Q: What does r2SCAN give for Pb$_2$HfTiO$_6$ (P4/mmm, #123)?
A: The theoretical energy band gap is 2.00 eV.

Task: estimate the PBEsol result for Co2Cu3Al3 (P-6m2).
Answer: density of states N(E) averaged over approximately E$_F$ ± 0.2 eV 0.667 states/eV per atom and largest local spin magnetic moment μ$_{spin}$ 0.000 μ_B